Simulation summary

Crystal, System, Theory, Remark, Result
zircon (ZrSiO₄), Pb substitutional on Zr (Pb_Zr), DD-RSH-CAM, this charge state isn't settled, "nearest-neighbor Pb-O distance (charge state -2) 2.35 Å; distance of the Pb atom from the lattice site, charge -2 0.00 Å"
cubic dysprosium(III) oxide, "dysprosium-site lead, substitutional site 8a, coordination number 6 with O ligands, mean bond length at the site 2.28 Å", DD-RSH-CAM, -, "nearest-neighbor Pb-O distance (charge state +1) 2.16 Å; distance of the Pb atom from the lattice site, charge +1 0.00 Å; nearest-neighbor Pb-O distance (charge state -1) 2.46 Å; distance of the Pb atom from the lattice site, charge -1 0.00 Å; nearest-neighbor Pb-O distance (charge state -2) 2.47 Å; distance of the Pb atom from the lattice site, charge -2 0.33 Å"